indium monotelluride (space group C2/m, no. 12), in the InSe lattice; PBE+D3(BJ); mean nearest-neighbor separation: 2.766 angstrom; average Te-site bond length (3 nearest neighbors): 2.829 angstrom